DFT results

According to r²SCAN, cubic PdSiAs (space group #198) has a magnetic moment per atom of 0.00 μB per atom. According to r²SCAN, orthorhombic Ba$_2$Rh$_3$Ir$_2$B$_4$ (space group #69) (wavelength: 633, thickness: 10) has a C* of 5, a planar-surface α$_s$ of 52 %, a light transmittance τ$_v$ of a layer of thickness 10 nm under daylight illumination of 29 %, a bandwidth of hyperbolic dispersion of 0.00 eV and a reflectivity difference ΔR between polarisations at λ = 633 nm of 8 points. At the r²SCAN+rVV10 level, orthorhombic Mn$_2$SnS$_4$ (space group #65) shows a m*$_{DOS}$,e of 0.51 m_0, a minimum directional electron effective mass of 0.37 m_0, a heaviest principal electron mass of 0.58 m_0, a splitting between the lowest and next conduction bands at the conduction band minimum of 1.81 eV, a hole DOS mass of 0.91 m_0 and a hole effective mass in the lightest direction of 0.33 m_0. According to HSE, malayaite (CaSnSiO$_5$) has a computed E$_g$^dir of 5.43 eV. At the r²SCAN+rVV10 level, hexagonal Pt$_2$B (space group #194) shows a maximum directional plasma frequency ω$_p$,max of 6.28 eV and a plasma frequency spread Δω$_p$ (max − min) of 0.68 eV. According to r²SCAN, tetragonal Cd$_2$SbI (space group #122) has a ΔH$_f$ of -0.33 eV per atom. According to HSE, orthorhombic Na$_2$TlInBr$_4$ (space group #38) has a computed VBM–CBM gap of 2.10 eV. According to GGA-PBEsol, cubic KCd$_2$ (space group #227) has a density of 5.16 g/cm³ and a Fermi-level density of states of 0.48 per eV per atom. At the r²SCAN+D4 level, orthorhombic LiAl(CN$_2$)$_2$ (space group #58) shows an ε(0) of 9.5. According to r²SCAN, cubic LiYZn$_2$ (space group #225) has a cell volume per atom of 18.9 Å^3/atom. At the DD-RSH-CAM with spin-orbit coupling level, orthorhombic BaP$_2$O$_6$ (space group #19) shows a computed VBM–CBM gap of 10.05 eV. At the isotropic Eliashberg theory in r²SCAN level, LiSn2P2 (space group R-3m) shows a T$_c$ (isotropic Migdal–Eliashberg) of 2.7 K.